| Crystal | System | Method | Remark | Initial-state Si 2p binding-energy shift caused by the defect (one atom 3.3 Å from the defect's centre) [eV] | Initial-state Si 2p binding-energy shift caused by the defect (one atom 3.4 Å from the defect's centre) [eV] | Initial-state O 1s binding-energy shift caused by the defect (one atom 3.6 Å from the defect's centre) [eV] | Initial-state Si 2p binding-energy shift caused by the defect (one atom 3.6 Å from the defect's centre) [eV] | Initial-state Si 2p binding-energy shift caused by the defect (one atom 3.7 Å from the defect's centre) [eV] | Initial-state O 1s binding-energy shift caused by the defect (one atom 3.8 Å from the defect's centre) [eV] |
|---|---|---|---|---|---|---|---|---|---|
| model 2 of the SiO2/Si(001) interface | O vacancy (charge 0; 0.9 Å into the Si from the interface; nearest its centre are Si at 1.3 Å, Si at 1.4 Å and O at 2.1 Å) in a stack | PBEsol on HSE06 geometries | atoms' shifts narrowly missed their lab check; one small model of the interface | 0.11 | 0.08 | 0.00 | 0.10 | -0.08 | 0.01 |